DFT results

Q: What does r2SCAN+D3(BJ) give for monoclinic TiPt2S2Se4 (Cm) (applied [100]–[010] shear of +1.5%)?
A: The energy relative to the unstrained cell is 0.678 meV/atom and the shear stress is 0.697 GPa.

Q: What does PET-MAD-S 1.6 (machine-learned potential) give for monoclinic Pb5Ge4Si7 (Pm) (applied [010]–[001] shear of +1.8%)?
A: The energy relative to the unstrained cell is 0.327 meV/atom and the shear stress is 0.217 GPa.

Task: estimate the MACE-MPA-0 (machine-learned potential) result for Sr2Bi2O2Se3 (C2/m) (+3% biaxial strain in the (001) plane, other dimensions held).
Answer: energy relative to the unstrained cell 13.47 meV/atom and mean in-plane stress, positive in tension 2.499 GPa

Task: estimate the DFT (r2SCAN) result for monoclinic Sr2SnH8 (strontium tin hydride) (C2/m) ((001) in-plane biaxial strain of +2%, no out-of-plane cell relaxation).
Answer: energy relative to the unstrained cell 2.127 meV/atom and mean in-plane stress, positive in tension 1.354 GPa

Q: What does PET-MAD-S 1.6 (machine-learned potential) give for gamma-TeO2 (P212121) (+2% uniaxial strain along [001])?
A: The energy relative to the unstrained cell is 0.710 meV/atom and the uniaxial stress, positive in tension is 0.723 GPa.

Q: What does MACE-MPA-0 (machine-learned potential) give for orthorhombic Au2GaSn2 intermetallic (Cmc2_1) (under uniaxial strain of +1.2% in the [010] direction)?
A: The energy relative to the unstrained cell is 0.401 meV/atom and the uniaxial stress, positive in tension is 0.430 GPa.

Task: estimate the BEEF-vdW result for rhombohedral Ba2LaTaO6 (barium lanthanum tantalum oxide) (R-3) (under uniaxial strain of +1.5% in the [1-100] direction).
Answer: energy relative to the unstrained cell 0.469 meV/atom and uniaxial stress, positive in tension 1.577 GPa

Q: What does PET-MAD-S 1.6 (machine-learned potential) give for orthorhombic La2Cu2O5 (lanthanum copper oxide) (Pbam) ((100) in-plane biaxial strain of +0.8%)?
A: The energy relative to the unstrained cell is 0.988 meV/atom and the mean in-plane stress, positive in tension is 1.648 GPa.